Calculated properties

With r2SCAN+rVV10, we obtain for K₂Li₃Ba₂Al₃As₆ in P-4m2 a V/N of 23.0 Å3/atom.